Compound & System & Functional & Remark & net number of Si atoms deposited per unit area per cycle at 300 °C [atoms/nm²] & net number of Ti atoms deposited per unit area per cycle at 300 °C [atoms/nm²] & net number of Si atoms deposited per unit area per cycle at 400 °C [atoms/nm²] & net number of Ti atoms deposited per unit area per cycle at 400 °C [atoms/nm²] \\
\hline
thermal ALD of TiSi2 on Si/Ti-terminated C54-TiSi2(131) (axes a < b < c) from Ti(CH3CH(CH3)O)4, then SiCl4, then H2 & doses: 10 Pa for 2 s then 100 Pa for 10 s then 100 Pa for 10 s, with 5 s purges & a mean-field microkinetic model on RPBE//rev-vdW-DF2 (worse than guessing on published processes) & this model missed its lab check; growth from the precursor alone may be false; the model has no sink for the precursor's carbon, so any that stays limits growth; saturation is unsure, as dense layers rebuild the surface; no growth of TiSi2, with solid Ti3O5 favoured; that may be false, as this functional puts deposition too far uphill; the precursor alone deposits more if its residues can form a compound & 0.00 & 0.00 & 0.010 & 0.00 \\